cubic BaMn3Cr4O12 [No. 204] | r2SCAN+U | volume dependence of the magnetic moment, ∂ln m/∂ln V 0.27 | bulk modulus 211 GPa
tetragonal Sr2PtZn4Ga3 [No. 115] | r²SCAN | Drude plasma frequency 4.96 eV | square root of the mean-square Fermi velocity 7.44 ×10⁵ m/s | electrical resistivity times electron MFP 15.4 ×10⁻¹⁶ Ω m² | minimum plasma energy ħω_p 3.38 eV | maximum plasma energy ħω_p 5.58 eV | ρ0λ along the best axis 12.2 ×10⁻¹⁶ Ω m²